Simulation summary

formula  symmetry  case  method  remark  V_O hopping barrier E_mig for the easiest percolating pathway at the HSE06 level [eV]
GaAlO₃  R3c  ion: O, by: vacancy, directions: 1  HSE06 (on a learned potential's structures, which DFT didn't relax again where its forces were small, with any size correction from that potential's own relaxations, and in HSE06's lattice)  here with no correction for the supercell's size  1.48
Lu2TiO5  Pnma  ion: O, by: vacancy, directions: 1  HSE06 (on a learned potential's structures, which DFT didn't relax again where its forces were small, with any size correction from that potential's own relaxations, and in HSE06's lattice)  here with no correction for the supercell's size  0.25
La2MgO4  I4/mmm  ion: O, by: vacancy, directions: 1  HSE06 (on a learned potential's structures, which DFT didn't relax again where its forces were small, with any size correction from that potential's own relaxations, and in HSE06's lattice)  here with no correction for the supercell's size  0.77
FeTi₃TaO₁₀  C2/m  ion: O, by: vacancy, directions: 1  a search for hops corrected in HSE06 (with a learned potential, which alone relaxed some or all structures)  here with no correction for the supercell's size  0.38